First-principles data

formula & symmetry & system & measured & functional & remark & result \\
\hline
ScRu2Sb & Fm-3m & - & - & r2SCAN & - & volume 16.0 Å³ per atom \\
LiTaNbS4 & P2/m & wavelength: 633, thickness: 10 & - & r2SCAN & - & planar-surface α_s 52 %; luminous transmittance in daylight (10 nm film) 76 %; width of the hyperbolic energy window 1.14 eV; reflectivity difference ΔR between polarisations at λ = 633 nm 49 points \\
rock-salt LaN & - & - & formation enthalpy = -72 kcal/mol (NaCl type) & r²SCAN+rVV10 & - & E_form -1.58 eV atom⁻¹ \\
LiBaSn3 & I4mm, No. 107 & - & - & r2SCAN & - & bulk resistivity at room temperature 36.5 μΩ·cm \\
Li15(N3)Te7 & Cm, No. 8 & - & - & HSE06 with spin-orbit coupling & - & energy gap E_g from the HSE06 hybrid functional with spin–orbit interaction 2.76 eV; spin splitting at the top of the valence band with the HSE06 hybrid functional 0.000 meV; Rashba spin-orbit coupling parameter at the top of the valence band in HSE06 0.06 eV Å; fraction of the valence-band-edge spin texture along a single axis (HSE06) 84 %; overall single-axis fraction of the VBM spin texture (HSE06) 70 %; conduction-band-edge spin splitting calculated with HSE06 0.000 meV \\
Tl2PbS2 & P-3m1 & - & - & HSE06 & - & calculated E_gap 0.26 eV \\
Mg6Ga2Ge & P-62m, No. 189 & - & - & r²SCAN, from the optical spectrum & - & plasma frequency of the conduction electrons 4.79 eV \\
Cs2SnP2 & Ibam, No. 72 & - & - & GW (G₀W₀@r²SCAN) & - & calculated E_gap 2.55 eV \\
NaSn2S & R-3m, No. 166 & - & - & r²SCAN+rVV10 & - & volume 30.2 Å³ per atom \\
CaSnSe2 & R-3m & - & - & a calculation of effective masses (r²SCAN on HSE06's structure, without spin-orbit coupling) & - & minimum eigenvalue of the hole effective-mass tensor 0.27 mₑ; largest principal effective mass of holes 0.35 mₑ; splitting between the top two valence bands at the VBM 1.60 eV; closest approach in energy of the next band to the lowest conduction band in the vicinity of the CBM 0.93 eV; minimum splitting between the top two valence bands near the VBM 1.49 eV; r2SCAN mean effective mass m* of the heavier carrier type 0.32 mₑ \\
LaI & P6_3/mmc, No. 194 & - & - & isotropic Eliashberg theory in r²SCAN & - & superconducting T_c within the isotropic approximation to Eliashberg theory 0.0 K \\
Y4NbTe5 & I4/m, No. 87 & wavelength: 633, thickness: 10 & - & r²SCAN, for the best-conducting or the mean polarisation & above a zero of ε1 at 2.41 eV that is too damped to count & energy of the lowest-lying plasmon mode for the most conducting or the mean polarization 16.40 eV \\